Computed values

Sc_Al in NiAl(100) (Al termination, depth 2.9 Å)
functional: rev-vdW-DF2
remark: this method missed its lab check on pure metals
impurity segregation energy, E(this site) − E(same site type 5.7 Å deep): -0.25 eV